compound & space group & method & result \\
\hline
Al4BSb5 & Imm2, orthorhombic & PET-MAD-S 1.6+D3(BJ) (machine-learned potential) & GH 34.87 GPa; Hill-averaged Young's modulus 87.68 GPa; Poisson's ratio (Hill) 0.257; Vickers hardness (empirical model) 5.266 GPa; polycrystalline longitudinal sound velocity 4.841 km s⁻¹; S-wave velocity of the polycrystalline material 2.768 km s⁻¹ \\
ordered Cd0.25Mg0.75O & Pm, monoclinic & MACE-MPA-0 (machine-learned potential) & GH 35.37 GPa; Hill-averaged Young's modulus 94.63 GPa; highest zone-center phonon frequency of the computed cell 544.9 cm-1; Poisson's ratio (Hill) 0.338; polycrystalline longitudinal sound velocity 6.080 km s⁻¹; S-wave velocity of the polycrystalline material 3.009 km s⁻¹ \\
ordered Sn0.375Ge0.375Si0.25 & Fmm2, orthorhombic & PET-OMat-S (machine-learned potential) & GH 33.97 GPa; Hill-averaged Young's modulus 83.37 GPa; highest zone-center phonon frequency of the computed cell 340.1 cm-1; mixing energy relative to Ge3Si and Sn3Si in the P-4m2 structure 21.46 meV atom⁻¹; Poisson's ratio (Hill) 0.227; Vickers hardness (empirical model) 5.130 GPa \\
Y3Sc4N7 & R3m, rhombohedral & MACE-MPA-0 (machine-learned potential) & GH 143.8 GPa; Hill-averaged Young's modulus 343.0 GPa; elastic constant C11 378.8 GPa; elastic constant C12 94.94 GPa; elastic constant C13 83.75 GPa; elastic constant C33 388.4 GPa \\
Co3NiSiGe & Pm, monoclinic & SevenNet-0 (machine-learned potential) & GH 52.42 GPa; Hill-averaged Young's modulus 142.9 GPa \\
Al2AsP & P-4m2 & PBE & GH 43.35 GPa; Hill-averaged Young's modulus 109.0 GPa; mixing energy relative to AlAs and AlP in the F-43m structure 8.086 meV atom⁻¹; Poisson's ratio (Hill) 0.257; polycrystalline longitudinal sound velocity 6.652 km s⁻¹; S-wave velocity of the polycrystalline material 3.804 km s⁻¹ \\
Ga2Al2As3P & Fmm2 & GFN1-xTB (tight binding) & GH 31.48 GPa; Hill-averaged Young's modulus 81.08 GPa; mixing energy relative to GaAlAs2 and GaAlP2 in the P-4m2 structure -18.52 meV atom⁻¹; Poisson's ratio (Hill) 0.288; Vickers hardness (empirical model) 4.754 GPa; polycrystalline longitudinal sound velocity 5.046 km s⁻¹ \\
FeCo8Se4S4 & I4/mmm, tetragonal & PET-OMat-S (machine-learned potential) & GH 47.31 GPa; Hill-averaged Young's modulus 125.6 GPa; highest zone-center phonon frequency of the computed cell 413.9 cm-1; Poisson's ratio (Hill) 0.327; polycrystalline longitudinal sound velocity 5.416 km s⁻¹; S-wave velocity of the polycrystalline material 2.745 km s⁻¹ \\
RuCoSi2 & P4/mmm, tetragonal & PET-OMat-S (machine-learned potential) & GH 91.93 GPa; Hill-averaged Young's modulus 242.4 GPa; elastic constant C11 349.5 GPa; elastic constant C12 171.3 GPa; elastic constant C13 147.3 GPa; elastic constant C33 374.2 GPa \\
GaAl5P3As3 & P3m1, trigonal & PET-OMAD-S (machine-learned potential) & GH 39.34 GPa; Hill-averaged Young's modulus 100.4 GPa; elastic constant C11 135.7 GPa; elastic constant C12 49.51 GPa; elastic constant C13 39.67 GPa; elastic constant C33 143.3 GPa \\
Na2TaNbO6 & R3 & SevenNet-0 (machine-learned potential) & GH 51.44 GPa; Hill-averaged Young's modulus 133.7 GPa; highest zone-center phonon frequency of the computed cell 899.4 cm-1; mixing energy relative to NaNbO3 and NaTaO3 in the R3c structure 2.836 meV atom⁻¹; Poisson's ratio (Hill) 0.299; polycrystalline longitudinal sound velocity 5.679 km s⁻¹ \\
MnFeGe2 & P21 & SevenNet-l3i5 (machine-learned potential) & GH 50.72 GPa; Hill-averaged Young's modulus 137.1 GPa \\